| compound | symmetry | case | theory | result |
|---|---|---|---|---|
| orthorhombic InAlSe3 | Cmc2_1 | neutral antisite In on the Al sublattice, 30-atom cell | r2SCAN+D3(BJ) | average outward displacement of the defect's nearest neighbors 0.167 Å; max. displacement of host atoms 0.231 Å |
| Sn4SeTe3 | P2/c | (110) surface, 11.1 Å film | HSE | computed Eg^dir 0.742 eV |